With r²SCAN, we obtain for an O atom (bonded to 2 In and 1 Ga at 1.85 to 2.17 Å) in amorphous InGaZnO₄ (defect-free, melt-quenched sample 5) (remark: such values missed their lab check; a learned potential made the glass) a C_Q(¹⁷O) of 4.97 MHz and a η (EFG) of 0.33.